[DFT-r2SCAN] excess helium atom in a-WSi2, mean over cells, at the highest saddle of the easiest endless path (remark: a learned potential made the glass): distance from He to the nearest host atom = 1.85 Å, number of nearest neighbours of He = 2.3